1. CuScTe₂ (R3m, No. 160): r2SCAN+rVV10 single-axis rms displacement u_rms (Cu, 298 K) 0.118 Å, single-axis rms displacement u_rms (Sc, 298 K) 0.103 Å, single-axis rms displacement u_rms (Te, 298 K) 0.098 Å
2. Li₂Al₂Si₃O₁₀·2H₂O (Fdd2, No. 43): r2SCAN single-axis rms displacement u_rms (Li, 298 K) 0.156 Å, single-axis rms displacement u_rms (Al, 298 K) 0.084 Å, single-axis rms displacement u_rms (H, 298 K) 0.215 Å, single-axis rms displacement u_rms (Si, 298 K) 0.083 Å, single-axis rms displacement u_rms (O, 298 K) 0.120 Å
3. Cs₂NiF₆ (Fm-3m, No. 225): r2SCAN+U single-axis rms displacement u_rms (Cs, 298 K) 0.151 Å, single-axis rms displacement u_rms (Ni, 298 K) 0.131 Å, single-axis rms displacement u_rms (F, 298 K) 0.161 Å
4. Ti₂Pt₂AlSb (I-42d, No. 122): r2SCAN single-axis rms displacement u_rms (Ti, 298 K) 0.066 Å, single-axis rms displacement u_rms (Pt, 298 K) 0.064 Å, single-axis rms displacement u_rms (Al, 298 K) 0.073 Å, single-axis rms displacement u_rms (Sb, 298 K) 0.066 Å
5. MgZn₇O₈ (P3m1, No. 156): r2SCAN single-axis rms displacement u_rms (Mg, 298 K) 0.083 Å, single-axis rms displacement u_rms (Zn, 298 K) 0.087 Å, single-axis rms displacement u_rms (O, 298 K) 0.084 Å
6. BaGa₂Te₂Se₂ (Cccm, No. 66): r2SCAN+rVV10 single-axis rms displacement u_rms (Ba, 298 K) 0.130 Å, single-axis rms displacement u_rms (Ga, 298 K) 0.118 Å, single-axis rms displacement u_rms (Te, 298 K) 0.121 Å, single-axis rms displacement u_rms (Se, 298 K) 0.120 Å
7. shandite-type Pd₃Tl₂S₂: r2SCAN single-axis rms displacement u_rms (Pd, 298 K) 0.112 Å, single-axis rms displacement u_rms (Tl, 298 K) 0.124 Å, single-axis rms displacement u_rms (S, 298 K) 0.110 Å
8. Sr₂Cu₂CoO₂Se₂ (I4/mmm, No. 139): r2SCAN single-axis rms displacement u_rms (Sr, 298 K) 0.089 Å, single-axis rms displacement u_rms (Cu, 298 K) 0.152 Å, single-axis rms displacement u_rms (Co, 298 K) 0.102 Å, single-axis rms displacement u_rms (O, 298 K) 0.097 Å, single-axis rms displacement u_rms (Se, 298 K) 0.102 Å